Computed values

orthorhombic ZnGeN2 [Pna21], (100) surface, 8.2 Å film
functional: HSE06@PBE
electron affinity χ: 4.07 eV

ordered In₀.₇₅Al₀.₂₅N(112̄0) surface [P3m1], d_slab = 3.4 Å
functional: GGA-PBEsol
electron affinity χ: 4.27 eV

BiSbSeTe₂, two-dimensional (2D) nanosheet
functional: GGA-PBE
electron affinity χ: 4.50 eV

H₂CuSO₅ [P1̄], two-dimensional (2D) nanosheet, 1-layer slab
functional: PBE+D3(BJ)
electron affinity χ: 6.26 eV

MoSSe, two-dimensional (2D) nanosheet
functional: GGA-PBE
remark: doubtful
electron affinity χ: 3.73 eV

WS₂, two-dimensional (2D) nanosheet, with +1.2% equibiaxial strain applied in the sheet plane
functional: r²SCAN
electron affinity χ: 4.03 eV

SrLaGaO4 [I4mm], (100) surface, 9.6 Å film
functional: LAK
electron affinity χ: 1.51 eV

cuprite-structure Ag₂O(111) surface, d_slab = 5.4 Å
functional: vdW-DF-C09
electron affinity χ: 4.53 eV

Ag3Cl2Br [Immm], (100) surface, 6.0 Å film
functional: GGA-PBE
electron affinity χ: 4.81 eV

Mg3ZnO4 [P4/mmm], (110) surface, 10.6 Å film
functional: r²SCAN
electron affinity χ: 1.88 eV

double perovskite Ba₂YNbO₆(110) surface, d_slab = 6.0 Å
functional: PW91
electron affinity χ: 2.02 eV

Zn5S2Te3 [R3m], (11-20) surface, 8.2 Å film
functional: r²SCAN
electron affinity χ: 3.39 eV

CdP₂(010) surface [Pna2₁], d_slab = 5.5 Å
functional: GGA-PBE
electron affinity χ: 3.60 eV

ordered GaSe₀.₅S₀.₅ [P3m1], two-dimensional (2D) nanosheet, 3 monolayers
functional: LDA
remark: doubtful
electron affinity χ: 5.07 eV

ordered MoSe₀.₇₅S₀.₂₅Te, two-dimensional (2D) nanosheet
functional: rSCAN
remark: doubtful
electron affinity χ: 4.45 eV

GeO₂, (001)-oriented film, around 7 angstroms thick, outermost germanium swapped out for titanium
functional: GGA-PBE
electron affinity χ: 3.89 eV

ThGeO4 [I41/a], (001) surface, 8.6 Å film
functional: r²SCAN
electron affinity χ: 2.52 eV

GeSnO4 [Cmmm], (100) surface, 9.8 Å film
functional: GGA-PBEsol
electron affinity χ: 7.26 eV

BiSbTe3, neutral Te vacancy (next to 2 Bi and 1 Sb) in a sheet, 20-atom cell
functional: GGA-PBEsol
remark: doubtful
electron affinity χ: 4.40 eV

Ga3NPAs [Cm], (010) surface, 5.5 Å film
functional: r2SCAN+D3(BJ)
electron affinity χ: 4.53 eV

LiBeAs(001) surface [P4/nmm], d_slab = 6.1 Å
functional: PBE0@PBE
electron affinity χ: 1.37 eV

WSSe [Pm], two-dimensional (2D) nanosheet, 2 monolayers
functional: PBE+D3(BJ)
remark: doubtful
electron affinity χ: 3.72 eV

SnPtS₄ [C2/m], two-dimensional (2D) nanosheet, 1-layer slab
functional: vdW-DF
electron affinity χ: 5.17 eV

α-CdSO₄(100) surface [Pmn2₁], d_slab = 6.5 Å
functional: r2SCANh+D4
electron affinity χ: 3.93 eV

Bi₄Sb₂Te₉, two-dimensional (2D) nanosheet
functional: GGA-PBEsol
electron affinity χ: 4.41 eV

chalcopyrite CdSnAs₂(110) surface [I4̄2d], d_slab = 4.3 Å
functional: GGA-PBEsol
electron affinity χ: 4.23 eV
experiment: CdSnAs2 (I-42d): electron affinity = 4.9 eV

WMo₂S₆, two-dimensional (2D) nanosheet
functional: HSE
electron affinity χ: 4.00 eV

zinc-blende AlAs(110) surface [F4̄3m], d_slab = 10.1 Å
functional: r²SCAN
electron affinity χ: 4.49 eV
experiment: AlAs (zincblende, F-43m): electron affinity = 3.5 eV (298 K)

ordered Sc₀.₅Al₀.₅N(010) surface [Pna2₁], d_slab = 6.8 Å
functional: r2SCAN+rVV10
electron affinity χ: 1.89 eV

CdZnTe2 [P3m1], (11-20) surface, 9.0 Å film
functional: GGA-PBEsol
electron affinity χ: 3.77 eV

KCu₃S₂(100) surface [C2/m], d_slab = 19.8 Å
functional: BLYP
electron affinity χ: 2.46 eV

ordered Ge₀.₂₅Si₀.₇₅(100) surface [C2/m], d_slab = 6.3 Å, hydrogen termination
functional: LDA
electron affinity χ: 3.67 eV